Computed values

According to r2SCAN+rVV10, ZrNb2O7 (Pnna) has an E_form of -3.15 eV/atom.